Calculated properties

Task: estimate the DFT-PBE result for trigonal cadmium copper oxide (CdCu3O4) [No. 156].
Answer: cell volume per atom 12.8 Å^3/atom

Q: What does PET-OMat-S (machine-learned potential) give for monoclinic GeO4Si [No. 4] (-3.6% isotropic strain within the (100) plane)?
A: The cell volume per atom is 14.4 Å^3/atom.

Q: What does CHGNet 0.3.0 (machine-learned potential) give for cubic Mg-In compound MgIn3 [No. 221]?
A: The cell volume per atom is 25.8 Å^3/atom.

Q: What does DFT (LDA) give for rhombohedral AsCdPTi [No. 160]?
A: The cell volume per atom is 23.5 Å^3/atom.

Task: estimate the MACE-MPA-0+D3(BJ) (machine-learned potential) result for orthorhombic scandium orthotantalate [No. 65] (-0.8% isotropic strain within the (001) plane).
Answer: cell volume per atom 11.8 Å^3/atom

Task: estimate the DFT (LDA) result for Li2TaSe2 [P-4m2].
Answer: cell volume per atom 19.1 Å^3/atom

Task: estimate the r2SCAN+rVV10 result for trigonal lead mercury telluride (PbHgTe2) [No. 156].
Answer: cell volume per atom 40.1 Å^3/atom

Q: What does DFT-r2SCAN give for half-Heusler MgCuBi [F-43m]?
A: The cell volume per atom is 21.5 Å^3/atom.